When Bi2Sn3Se6 (R-3m) is calculated with r²SCAN+rVV10, the highest lattice vibrational frequency is 175 cm-1, the phonon band center is 95 cm-1, the Debye temperature from the mean phonon frequency is 183 K, the maximum phonon gap is 0 cm-1, the phonon zero-point energy EZP is 17.7 meV/atom and the constant-volume specific heat capacity at 298 K is 0.216 J g⁻¹ K⁻¹. We ran r²SCAN+U on Mn₄Ho₈Ba₅O₂₁ (I4/m, #87) and found that its highest lattice vibrational frequency is 619 cm-1, its highest Γ-point LO phonon wavenumber is 611 cm-1, its phonon band center is 270 cm-1, its Debye temperature from the mean phonon frequency is 518 K, its maximum phonon gap is 0 cm-1 and its phonon zero-point energy EZP is 50.2 meV/atom. We ran r2SCAN meta-GGA on gallium orthotantalate (Pna2₁, #33) and found that its highest lattice vibrational frequency is 851 cm-1, its highest Γ-point LO phonon wavenumber is 851 cm-1, its phonon band center is 383 cm-1, its Debye temperature from the mean phonon frequency is 736 K, its maximum phonon gap is 0 cm-1 and its phonon zero-point energy EZP is 71.3 meV/atom. When Al₃InP₄ (P-43m, #215) is calculated with r2SCAN meta-GGA, the highest lattice vibrational frequency is 474 cm-1, the highest Γ-point LO phonon wavenumber is 474 cm-1, the phonon band center is 281 cm-1, the Debye temperature from the mean phonon frequency is 539 K, the maximum phonon gap is 11 cm-1 and the phonon zero-point energy EZP is 52.3 meV/atom. We ran r2SCAN meta-GGA on Tutton salt Tl₂Mg(SeO₄)₂·6H₂O and found that its highest lattice vibrational frequency is 3514 cm-1, its highest Γ-point LO phonon wavenumber is 3514 cm-1, its phonon band center is 877 cm-1, its Debye temperature from the mean phonon frequency is 1682 K, its maximum phonon gap is 1649 cm-1 and its phonon zero-point energy EZP is 163.1 meV/atom. We ran r2SCAN meta-GGA on NaAgF4 (I4/mcm) and found that its highest lattice vibrational frequency is 625 cm-1, its highest Γ-point LO phonon wavenumber is 621 cm-1, its phonon band center is 257 cm-1, its Debye temperature from the mean phonon frequency is 493 K, its maximum phonon gap is 162 cm-1 and its phonon zero-point energy EZP is 47.8 meV/atom. When magnesium fluosilicate (R-3, #148) is calculated with r2SCAN meta-GGA, the highest lattice vibrational frequency is 863 cm-1, the highest Γ-point LO phonon wavenumber is 863 cm-1, the phonon band center is 392 cm-1, the Debye temperature from the mean phonon frequency is 751 K, the maximum phonon gap is 109 cm-1 and the phonon zero-point energy EZP is 72.8 meV/atom. We ran r²SCAN+rVV10 on indium(II) sulfide (R-3m, #166) and found that its highest lattice vibrational frequency is 324 cm-1, its highest Γ-point LO phonon wavenumber is 316 cm-1, its phonon band center is 182 cm-1, its Debye temperature from the mean phonon frequency is 350 K, its maximum phonon gap is 88 cm-1 and its phonon zero-point energy EZP is 33.9 meV/atom.